[DFT (PBEsol)] LiRuO3 (R-3c), Mg_Li, on 1 of 8 sublattice sites (remark: doubtful: a missing or small moment may come from starting with too little spin, or none): N(E) within ~0.4 eV of EF = 0.614 states/eV per atom
[DFT (PBEsol)] L12-ordered CoPt3: N(E) within ~0.4 eV of EF = 1.324 states/eV per atom, spin polarization near EF = -44.31 %, maximum site-projected spin moment = 1.878 Bohr magnetons; vs experimental value: ordered moment = 1.64 μB (L1_2 ordered, for Co, bulk, chemically ordered, polarized neutron scattering)